DFT results

| Formula | Symmetry | Case | Theory | Remark | A_iso(²⁹Si) [MHz] | A_dip(²⁹Si) (A∥ = A_iso + 2A_dip) [MHz] |
|---|---|---|---|---|---|---|
| 4H-SiC | P63mc, #186 | Mo_i, 4H polytype, charge +1, spin 1/2, about C3v symmetry, nucleus: Si with 4 C at 1.83 to 1.88 Å, 3.99 Å from the atom with the most spin, mean of 3 alike | HSE06 | the isotropic part lacks core polarization | 4.18 | -0.28 |